Calculated properties

[HSE06 hybrid DFT] B1 lithium chloride(001) surface, 12.9 Å thick: calculated lowest direct band-gap energy E_dir = 7.095 eV; vs experiment: bulk LiCl (NaCl structure, Fm-3m): band gap 9.4 eV
[DFT (PBE)] orthorhombic TiSnSe4 [Imma]: bulk modulus K = 32 GPa
[r2SCAN meta-GGA] hexagonal LuThAl6(11-20) surface [P-6m2], 9.4 Å thick: E_surf = 1.40 J/m^2
[DFT (PBE)] Ni3Cu3Sn2 [Pmm2], Pt substituting for Cu (site 2 of 2), 1 in 12 (remark: doubtful: it includes the strain energy of another functional's geometry): energy of substitution = -0.62 eV